[HSE06 on r2SCAN+rVV10 geometries] strontium-doped monoclinic HfO₂, S.G. P21/c, 3.12% cation-site doping, O-site vacancies 1.56% compensating and 1.56% uncompensated, zero external stress, random alloy modelled by one Hf₃₁SrO₆₂ SQS (remark: not checked against measurements): highest filled level relative to the polar Pca21 phase's (aligned at the anions) = 0.81 eV, lowest empty level relative to the polar Pca21 phase's (aligned at the anions) = 0.19 eV
[HSE06 on r2SCAN+rVV10 geometries] tetragonal (P42/nmc) ZrO₂ with Al on 12.5% of the cation sites and charge-compensating vacancies on 3.12% of the O sites, the dopants clustered on neighbouring sites, variable-cell relaxation to zero stress, Zr₂₈Al₄O₆₂ supercell (remark: not checked against measurements): highest filled level relative to the polar Pca21 phase's (aligned at the anions) = -0.06 eV, lowest empty level relative to the polar Pca21 phase's (aligned at the anions) = 0.16 eV
[HSE06 on r2SCAN+rVV10 geometries] antipolar ZrO₂ (orthorhombic, Pbca, No. 61) with site occupancies of 6.25% La (cation) and 3.12% Cl (anion), zero external stress, random alloy modelled by one Zr₃₀La₂O₆₂Cl₂ SQS (remark: not checked against measurements): highest filled level relative to the polar Pca21 phase's (aligned at the anions) = 0.04 eV, lowest empty level relative to the polar Pca21 phase's (aligned at the anions) = -0.13 eV
[HSE06 on r2SCAN+rVV10 geometries] antipolar orthorhombic (Pbca) ZrO2 with Al on 6.25% of the cation sites and H on 3.12% of the anion sites, stress-free, one quasi-random Zr30Al2O62H2 cell (remark: not checked against measurements): highest filled level relative to the polar Pca21 phase's (aligned at the anions) = 0.00 eV, lowest empty level relative to the polar Pca21 phase's (aligned at the anions) = -0.01 eV